Formula, Space group, Case, Functional, Remark, Result
Nb3Co, Pm-3n, "Ir-for-Co substitution (Ir_{Co}), 1-in-8 replacement", DFT-r2SCAN, -, density of states within about 0.4 eV of the Fermi level 0.911 states/eV per atom
LaRh6In5, Cmmm, -, DFT-r2SCAN, -, density of states within about 0.4 eV of the Fermi level 0.372 states/eV per atom
Ti4N2PSb, P-6m2, "O-for-P substitution (O_{P}), 1-in-4 replacement", DFT (LDA), -, density of states within about 0.4 eV of the Fermi level 0.573 states/eV per atom
6R-TaS2, R3m, "Ge substituting for S (site 3 of 4), 1 in 16", vdW-DF-C09, -, density of states within about 0.4 eV of the Fermi level 0.522 states/eV per atom
Ni5Sn7, I4mm, -, SG4, -, density of states within about 0.4 eV of the Fermi level 0.445 states/eV per atom
GaSn7Si6Ge10, P1, close pair, DFT-PBEsol, doubtful, density of states within about 0.4 eV of the Fermi level 0.131 states/eV per atom; interaction energy of the pair (negative for attraction) 0.190 eV
Cr23C6, Fm-3m, "Li-for-Cr substitution (Li_{Cr}) (12-fold site), 1-in-23 replacement", DFT (LDA), -, density of states within about 0.4 eV of the Fermi level 0.771 states/eV per atom
Ti3Te, P1, "Cl substituting for Te, 1 in 8", r2SCAN+SOC, -, density of states within about 0.4 eV of the Fermi level 0.797 states/eV per atom
Rh2AgZn3, Cmmm, "neutral Zn vacancy (14-fold site), 24-atom cell", DFT-HSE06, -, density of states within about 0.4 eV of the Fermi level 0.219 states/eV per atom
W5MoIr5Cu, Pm, "neutral W vacancy (site 1 of 5), 24-atom cell", DFT-PBEsol, -, density of states within about 0.4 eV of the Fermi level 0.736 states/eV per atom
Mg3Y3RhCuZn, P3, "neutral Rh on the Mg site (Rh_{Mg}), 27-atom simulation cell", DFT-HSE06, -, density of states within about 0.4 eV of the Fermi level 0.618 states/eV per atom
WAl5, P6_322, "Cu-for-W substitution (Cu_{W}), 1-in-6 replacement", DFT-HSE06, -, density of states within about 0.4 eV of the Fermi level 0.226 states/eV per atom
Ni3Ag6In2, C2/m, -, HSEsol, -, density of states within about 0.4 eV of the Fermi level 0.325 states/eV per atom
Ti5C4N, R-3m, "P substituting for C (site 2 of 2), 1 in 16", DFT-HSE06, -, density of states within about 0.4 eV of the Fermi level 0.189 states/eV per atom
ordered Ni2Ge0.5Si0.5, P4mm, "neutral vacancy on the Ni sublattice (V_{Ni}) (5-fold site), 24-atom simulation cell", DFT (LDA), -, density of states within about 0.4 eV of the Fermi level 0.323 states/eV per atom
TiNiSi4, C2/m, "neutral Ti on the Ni site (Ti_{Ni}), 36-atom simulation cell", DFT-PBEsol, -, density of states within about 0.4 eV of the Fermi level 0.366 states/eV per atom